Calculated properties

LDA gives orthorhombic CoMo3 in Immm (uniaxial [001] strain of +1%) a density of states within about 0.2 eV of the Fermi level of 1.248 states/eV per atom, a mean Fermi velocity of 2.972 10⁵ m/s, a spin polarisation near the Fermi level of -19.24 % and a largest spin moment on one atom of 0.957 μB.

LDA gives hexagonal TiRhAl2 in P-6m2 (at the lattice parameters of TiAgAl2) a density of states within about 0.2 eV of the Fermi level of 0.865 states/eV per atom and a mean Fermi velocity of 3.041 10⁵ m/s.

GGA-PBEsol predicts that orthorhombic Ti2Rh2Co3Ni in Fmmm (uniaxial [001] strain of +2.4%) has a density of states within about 0.2 eV of the Fermi level of 1.157 states/eV per atom, an energy relative to the unstrained cell of 5.054 meV/atom and a uniaxial stress, positive in tension of 5.464 GPa.

GGA-PBEsol gives hexagonal Mo4GaC2As in P-6m2 a density of states within about 0.2 eV of the Fermi level of 0.592 states/eV per atom, a shear modulus (Hill average) of 82.73 GPa, a Young's modulus (Hill average) of 220.1 GPa, an elastic constant C11 of 323.2 GPa, an elastic constant C12 of 119.2 GPa and an elastic constant C13 of 184.9 GPa.

LDA predicts that trigonal Mo3SSe3Te2 in P3m1 (at the lattice parameters of Zr3SSe3Te2) has a density of states within about 0.2 eV of the Fermi level of 0.595 states/eV per atom and a largest spin moment on one atom of 0.000 μB.

HSE predicts that tetragonal Ba2IrAgC in P4/mmm has a density of states within about 0.2 eV of the Fermi level of 0.411 states/eV per atom.

GFN1-xTB (tight binding) gives trigonal Zr2S in P-3m1 a density of states within about 0.2 eV of the Fermi level of 3.637 states/eV per atom and a mean Fermi velocity of 0.640 10⁵ m/s.

LDA predicts that tetragonal NbTiZnIn in P4mm (at the lattice parameters of HfTiZnIn) has a density of states within about 0.2 eV of the Fermi level of 0.708 states/eV per atom and a mean Fermi velocity of 3.008 10⁵ m/s.

N12 gives Ti3O4 in I4/mmm a density of states within about 0.2 eV of the Fermi level of 0.323 states/eV per atom.

r²SCAN gives ZrRhNiCu in Pmmm (+1.5% uniaxial strain along [001]) a density of states within about 0.2 eV of the Fermi level of 0.258 states/eV per atom, a mean Fermi velocity of 3.262 10⁵ m/s, an energy relative to the unstrained cell of 1.559 meV/atom and a uniaxial stress, positive in tension of 2.575 GPa.

GGA-PBEsol predicts that monoclinic V5Ni in P2/m (+0.5% (001) biaxial strain) (remark: doubtful: it relaxed to a cell whose proportions differ from the given one's by over 8%) has a density of states within about 0.2 eV of the Fermi level of 1.222 states/eV per atom, an energy relative to the unstrained cell of 0.571 meV/atom and a mean in-plane stress, positive in tension of 1.329 GPa.

GGA-PBEsol gives tetragonal CuPdAs in P4/nmm a density of states within about 0.2 eV of the Fermi level of 0.456 states/eV per atom, a Drude plasma energy (mean over directions) of 6.904 eV, a Drude plasma energy (in the basal plane) of 7.364 eV, a Drude plasma energy (along c) of 5.879 eV, a resistivity times mean free path, ρλ (mean over directions) of 8.226 10⁻¹⁶ Ω m² and a resistivity times mean free path, ρλ (in the basal plane) of 7.345 10⁻¹⁶ Ω m².

r²SCAN gives orthorhombic La2InGe in Amm2 a density of states within about 0.2 eV of the Fermi level of 0.941 states/eV per atom, a mean Fermi velocity of 2.384 10⁵ m/s, a Drude plasma energy (mean over directions) of 2.616 eV and a resistivity times mean free path, ρλ (mean over directions) of 20.91 10⁻¹⁶ Ω m².

WC gives tetragonal CaZrGa in P4/nmm a density of states within about 0.2 eV of the Fermi level of 0.855 states/eV per atom.

r²SCAN predicts that tetragonal WMoPt4 in P4/mmm (under uniaxial strain of +2.4% in the [001] direction, other dimensions fixed) has a density of states within about 0.2 eV of the Fermi level of 0.647 states/eV per atom, an energy relative to the unstrained cell of 11.00 meV/atom and a uniaxial stress, positive in tension of 9.353 GPa.

mBEEF gives NbTiSi in I4/mmm a density of states within about 0.2 eV of the Fermi level of 0.594 states/eV per atom.

GGA-PBEsol predicts that orthorhombic Pd3Cu2Ge in Cmmm has a density of states within about 0.2 eV of the Fermi level of 0.280 states/eV per atom, a shear modulus (Hill average) of 59.28 GPa, a Young's modulus (Hill average) of 160.4 GPa, a Poisson's ratio (Hill average) of 0.353, a longitudinal speed of sound in a polycrystal of 4.942 km/s and a transverse speed of sound in a polycrystal of 2.355 km/s.

SOGGA gives hexagonal La2PtPdP2 in P-6m2 (-1% (0001) biaxial strain) a density of states within about 0.2 eV of the Fermi level of 0.422 states/eV per atom, an energy relative to the unstrained cell of 3.793 meV/atom and a mean in-plane stress, positive in tension of -2.644 GPa.

GGA-PBEsol predicts that tetragonal V7Cr in I4/mmm (+3% (001) biaxial strain) has a density of states within about 0.2 eV of the Fermi level of 1.609 states/eV per atom, an energy relative to the unstrained cell of 20.22 meV/atom and a mean in-plane stress, positive in tension of 7.716 GPa.

HSE12s predicts that Hf3NbN4 in P-6m2 has a density of states within about 0.2 eV of the Fermi level of 0.305 states/eV per atom.

r²SCAN gives cubic IrCo7 in Fm-3m (at the lattice parameters of IrRh7) a density of states within about 0.2 eV of the Fermi level of 0.672 states/eV per atom, a spin polarisation near the Fermi level of -66.15 % and a largest spin moment on one atom of 2.108 μB.

r²SCAN+SOC gives tetragonal Ta3Nb4 in I4/mmm (-2.4% (001) biaxial strain) a density of states within about 0.2 eV of the Fermi level of 1.379 states/eV per atom, an energy relative to the unstrained cell of 15.00 meV/atom and a mean in-plane stress, positive in tension of -6.196 GPa.

SOGGA gives tetragonal Zr2TiAu in P4/mmm (at the lattice parameters of Zr2TiCu) a density of states within about 0.2 eV of the Fermi level of 0.780 states/eV per atom.

GGA-PBEsol gives monoclinic NbP4 in C2/c (at the lattice parameters of MoP4) a density of states within about 0.2 eV of the Fermi level of 0.416 states/eV per atom.

HSE predicts that Y2ScGaN in P4/mmm has a density of states within about 0.2 eV of the Fermi level of 0.387 states/eV per atom.

r²SCAN+SOC predicts that tetragonal VTiSi in I4/mmm has a density of states within about 0.2 eV of the Fermi level of 0.775 states/eV per atom.

GGA-PBEsol gives γ-MoC in P-6m2 (-1% (0001) biaxial strain) a density of states within about 0.2 eV of the Fermi level of 0.208 states/eV per atom, a mean Fermi velocity of 5.724 10⁵ m/s, an energy relative to the unstrained cell of 5.163 meV/atom and a mean in-plane stress, positive in tension of -8.377 GPa.

mBEEF gives hexagonal Nb4WC2N3 in P-6m2 a density of states within about 0.2 eV of the Fermi level of 0.340 states/eV per atom.

PBEsol+SOC gives cubic ZrIrLiAl in F-43m a density of states within about 0.2 eV of the Fermi level of 0.921 states/eV per atom.

r²SCAN-L gives tetragonal BaIrZn3 in I4mm a density of states within about 0.2 eV of the Fermi level of 0.470 states/eV per atom.

OFR2 predicts that trigonal GaWCN in P3m1 has a density of states within about 0.2 eV of the Fermi level of 0.241 states/eV per atom and a mean Fermi velocity of 4.461 10⁵ m/s.

LDA predicts that Sr2AuZn in R3m has a density of states within about 0.2 eV of the Fermi level of 0.727 states/eV per atom and a mean Fermi velocity of 4.690 10⁵ m/s.